Calculated properties

Task: estimate the LAK on r2SCAN geometries result for an O atom (bonded to 1 In, 1 Ga and 1 Zn; 2.85 Å from the defect) at an O vacancy (charge +2; the missing O was bonded to 1 In, 1 Ga and 2 Zn; nearest metals Ga at 1.9 Å, In at 2.1 Å, Zn at 2.5 Å, Zn at 2.5 Å and In at 3.7 Å) in amorphous InGaZnO4 cooled from the melt at 3 K/ps (remark: such values missed their lab check; a learned potential made the glass).
Answer: quadrupole coupling C_Q of ¹⁷O 4.56 MHz

Q: What does HSE06 on r2SCAN geometries give for an O atom (bonded to 3 In and 1 Ga; 3.00 Å from the defect) at an O vacancy (charge +2; the missing O was bonded to 2 In and 1 Ga; nearest metals In at 2.3 Å, In at 2.3 Å, Ga at 2.4 Å, Zn at 2.6 Å and Zn at 3.4 Å) in amorphous phase of In-Ga-Zn-O with 4:2:3 cation stoichiometry (remark: such values missed their lab check; a learned potential made the glass)?
A: The quadrupole coupling C_Q of ¹⁷O is 2.49 MHz.

Q: What does r2SCAN give for an O atom (bonded to 2 Ga and 1 Zn; 3.56 Å from the defect) at interstitial H (charge -1; as a hydroxyl; nearest metals Zn at 2.4 Å, Ga at 2.6 Å, Ga at 2.7 Å, Zn at 3.0 Å and Ga at 3.0 Å) in amorphous phase of In-Ga-Zn-O with 1:1:2 cation stoichiometry (remark: such values missed their lab check; a learned potential made the glass; metals trap two of the electrons, and in HSE06 such forms are almost never as stable as charge +1)?
A: The quadrupole coupling C_Q of ¹⁷O is 5.39 MHz and the field-gradient asymmetry η is 0.15.

Q: What does r2SCAN give for an O atom (bonded to 2 In and 1 Ga; 3.18 Å from the defect) at an O vacancy (charge 0; the missing O was bonded to 2 Ga and 1 Zn; nearest metals Ga at 1.4 Å, Ga at 1.5 Å, Zn at 2.1 Å, Ga at 2.8 Å and Ga at 3.7 Å) in amorphous phase of In-Ga-Zn-O with 2:1:1 cation stoichiometry (remark: such values missed their lab check; a learned potential made the glass)?
A: The quadrupole coupling C_Q of ¹⁷O is -4.52 MHz and the field-gradient asymmetry η is 0.80.

Task: estimate the r2SCAN result for an O atom (bonded to 2 Ga and 1 Zn; 3.86 Å from the defect) at an O vacancy holding one H (charge -1; as H on metal; the missing O was bonded to 2 Ga and 1 Zn; nearest metals Ga at 1.8 Å, Zn at 2.0 Å, Ga at 2.4 Å, Zn at 2.5 Å and Zn at 3.1 Å) in amorphous phase of In-Ga-Zn-O with 1:3:6 cation stoichiometry (remark: such values missed their lab check; a learned potential made the glass; it may ionize in a larger cell; metals trap two of the electrons, and in HSE06 such forms are almost never as stable as charge +1).
Answer: quadrupole coupling C_Q of ¹⁷O 5.56 MHz and field-gradient asymmetry η 0.59

Q: What does LAK on r2SCAN geometries give for an O atom (bonded to 2 In and 2 Ga; 3.45 Å from the defect) at an O vacancy holding two H (charge +2; as one H on metal and a hydroxyl; the missing O was bonded to 1 In and 2 Ga; nearest metals Ga at 1.6 Å, In at 2.1 Å, Ga at 2.7 Å, Ga at 3.0 Å and In at 3.2 Å) in indium gallium oxide (amorphous, 1 In per 1 Ga) (remark: such values missed their lab check; a learned potential made the glass)?
A: The quadrupole coupling C_Q of ¹⁷O is 2.54 MHz.

Q: What does r2SCAN with semicore states give for an O atom (bonded to 1 In and 2 Ga at 1.80 to 2.31 Å) in indium gallium oxide (amorphous, 1 In per 2 Ga) (defect-free, quenched sample 2) (remark: such values missed their lab check; a learned potential made the glass; the sign means little, as η is near 1)?
A: The quadrupole coupling C_Q of ¹⁷O is 5.70 MHz.

Task: estimate the HSE06 on r2SCAN geometries result for an O atom (bonded to 3 In and 1 Zn at 2.03 to 2.34 Å) in amorphous In-Ga-Zn oxide (In:Ga:Zn = 5:1:3) (defect-free, quenched sample 4) (remark: such values missed their lab check; a learned potential made the glass; the sign means little, as η is near 1).
Answer: quadrupole coupling C_Q of ¹⁷O -1.52 MHz